{"formula": "TiSi₂C₃", "sg": "#156", "xc": "r2SCAN+rVV10", "calculated E_g^dir [eV]": 1.494}